DFT results

Within HSE06 hybrid DFT, the (101) orthorhombic BaCaSn surface [Pnma, #62] (BaSn termination above Ba, from the bulk band edges) is found to have a conduction band minimum below the vacuum level of 2.17 eV.

Within r²SCAN+U, the (10-14) rhombohedral MnGe(BO3)2 surface [R-3, #148] (O termination above O and B, from the bulk band edges) is found to have a conduction band minimum below the vacuum level of 3.12 eV.

Within HSE06 hybrid DFT, the (011) triclinic C16H12NiO12 surface [P-1, #2] (O termination above H and CH, from the bulk band edges) is found to have a conduction band minimum below the vacuum level of 4.49 eV.

The (010) surface of Na2ZnCl4 [Pnma] (ending in half a plane of Na over Cl, from the bulk band edges) was studied in r2SCAN meta-GGA, where its conduction band minimum below the vacuum level equals 2.18 eV.

Within HSE06 hybrid DFT, the (111) orthorhombic Ca2HfO4 surface [Pbam, #55] (2 O termination above CaO, from the bulk band edges) is found to have a conduction band minimum below the vacuum level of 0.46 eV.

The (100) surface of KOH [P21/c] (ending in H over O, from the bulk band edges) was studied in HSE06 hybrid DFT, where its conduction band minimum below the vacuum level equals -0.90 eV.

Within HSE06 hybrid DFT, the (0001) surface of PtS2 [R-3m] (ending in S over Pt, from the bulk band edges) is found to have a conduction band minimum below the vacuum level of 4.60 eV.

the (101) Ruddlesden-Popper SrLa2Al2O7 surface (AlO termination above O, from the bulk band edges) was studied in HSE06 hybrid DFT, where its conduction band minimum below the vacuum level equals 2.31 eV.